First-principles data

The (010) surface plane of triclinic CrSr₁₆Si₇O₃₂ in P1 was studied in DFT (r2SCAN), where its surface energy σ equals 0.85 J m-2. The (103) surface plane of tetragonal ordered CdSn₀.₅Si₀.₅P₂ in I4̄ was studied in DFT (r2SCAN) (remark: may be polar), where its surface energy σ equals 0.84 J m-2. The (110) surface plane of kravtsovite (Ag₂PdS) was studied in RPBE, where its surface energy σ equals 0.27 J m-2. Within DFT (r2SCAN), the (201) surface plane of pyrite-type RhTe₂ is found to have a surface energy σ of 0.56 J m-2. Within DFT (r2SCAN), the (101) surface plane of orthorhombic Al₄Gd in Imma is found to have a surface energy σ of 1.27 J m-2. Within r2SCAN+rVV10, the (201̄) surface plane of monoclinic C₆O₂N₄F₆ in P2₁/c is found to have a surface energy σ of 0.12 J m-2. The (111) surface plane of orthorhombic AgNb₁₅B₁₆ in Cmm2 was studied in DFT (r2SCAN), where its surface energy σ equals 3.12 J m-2. Within DFT (r2SCAN), the (001) surface plane of tetragonal AlPt₆Ta in P4/mmm is found to have a surface energy σ of 2.13 J m-2. Within DFT (r2SCAN), the (111) surface plane of tetragonal Cu₃GeS₄ in I4̄2m is found to have a surface energy σ of 0.61 J m-2. Within DFT (r2SCAN), the (001) surface of NbCo2B4 in Immm (no spin) is found to have a surface energy σ of 2.82 J m-2. The (010) surface of CaLaGe3 in Cmcm was studied in DFT (r2SCAN), where its surface energy σ equals 0.51 J m-2. The (111) surface plane of cubic Ga₇Sr₈ in P2₁3 was studied in DFT (r2SCAN), where its surface energy σ equals 0.67 J m-2. Within r2SCAN+rVV10, the (301̄) surface plane of monoclinic Bi₁₆Al₃₁MoSb₁₆ in C2 is found to have a surface energy σ of 0.67 J m-2. Within DFT (r2SCAN), the (112) surface of TmRuZn in Pnma is found to have a surface energy σ of 1.45 J m-2. The (011) surface plane of monoclinic Mn₃WB₄ in Pm was studied in DFT (r2SCAN), where its surface energy σ equals 2.87 J m-2. Within DFT (r2SCAN), the (100) surface plane of orthorhombic AlPdBa in Pbcm is found to have a surface energy σ of 0.28 J m-2. The (010) surface of La5Mn5O16 in P1 was studied in DFT (r2SCAN), where its surface energy σ equals 1.25 J m-2. Within DFT (r2SCAN), the (103) surface plane of tetragonal Al₄IrSrSi₂ in P4/mmm is found to have a surface energy σ of 1.15 J m-2. The (211) surface plane of beta-AgLi in Pm3̄m was studied in DFT (r2SCAN), where its surface energy σ equals 0.78 J m-2. The (103) surface plane of tetragonal TlBC₄N₄ in I4₁/a was studied in r2SCAN+rVV10, where its surface energy σ equals 0.24 J m-2. The (101) surface plane of tetragonal Bi₂O₂Se in I4/mmm was studied in r2SCAN+rVV10, where its surface energy σ equals 0.66 J m-2. Within r2SCAN+rVV10, the (104) surface plane of CaBe2Ge2-type Pd₂SrSb₂ is found to have a surface energy σ of 0.96 J m-2. Within r2SCAN+rVV10, the (011) surface plane of triclinic SbN₉ in P1̄ is found to have a surface energy σ of 0.27 J m-2. Within DFT (r2SCAN), the (010) surface plane of orthorhombic LaSI in Pbca is found to have a surface energy σ of 0.23 J m-2. The (101̄2) surface plane of hexagonal Hf₃CaN₄ in P6₃/mmc was studied in DFT (r2SCAN), where its surface energy σ equals 1.81 J m-2. Within DFT (r2SCAN), the (010) surface of Pd8Ga2Te in Imma is found to have a surface energy σ of 0.97 J m-2. Within DFT (r2SCAN), the (102̄) surface plane of monoclinic Sn₄C₂O₁₂P₂ in P2₁/c is found to have a surface energy σ of 0.31 J m-2. The (11-20) surface of Sc6FeSb2 in P-62m was studied in DFT (r2SCAN), where its surface energy σ equals 1.10 J m-2. Within DFT (r2SCAN), the (001) surface of Zr2Co3Ge4 in Cmce (no spin) is found to have a surface energy σ of 1.74 J m-2. The (131) surface plane of monoclinic Ti₆C₃O₂ in C2/m was studied in DFT (r2SCAN), where its surface energy σ equals 1.79 J m-2. Within DFT (r2SCAN), the (01-13) surface of Mn6Co5Ga in P3m1 is found to have a surface energy σ of 2.29 J m-2. The (001) surface plane of orthorhombic AgNiY in Cmcm (spin polarisation off) was studied in DFT (r2SCAN), where its surface energy σ equals 1.29 J m-2.